ωB97X-D3(BJ) gives the product complex of the gas-phase ligand exchange Al(C2H5)F2 + Zn(C2H5)2 → Al(C2H5)2F + Zn(C2H5)F (singlet) a scissile Al–F bond distance of 1.81 angstrom, a Mayer bond index of the Al-F bond that the reaction cleaves of 0.57, a scissile Zn–C bond distance of 4.17 angstrom, a Mayer bond index of the Zn-C bond that the reaction cleaves of 0.00, an aluminum–carbon distance for the bond that the reaction forms of 1.95 angstrom and a bond order (Mayer) of the Al–C bond formed on going from reactants to products of 1.04.
ωB97X-D3(BJ) predicts that the gas-phase ligand exchange AlF3 + Si(CH3)3(N(CH3)2) → Al(N(CH3)2)F2 + SiF(CH3)3 has an Al–F bond distance (reacting bond, first reactant) of 1.64 angstrom, a Mayer bond index for the Al-F bond that reacts in the first reactant of 1.15, a net charge on the Al atom in reactant 1 by Hirshfeld partitioning of 0.86 e, a length of the reacting Si–N bond in the second reactant of 1.74 angstrom, a Mayer's bond order for the reacting silicon-nitrogen bond in the second-listed reactant of 1.07 and a Hirshfeld charge on Si in the second reactant of 0.41 e.
ωB97X-D3(BJ) gives the reactant complex of the gas-phase ligand exchange Ta(CH3)2F3 + Al(CH3)3 → Ta(CH3)3F2 + Al(CH3)2F (singlet) an aluminum–fluorine distance for the bond that the reaction forms of 2.01 angstrom and a bond order (Mayer) of the Al–F bond formed on going from reactants to products of 0.28.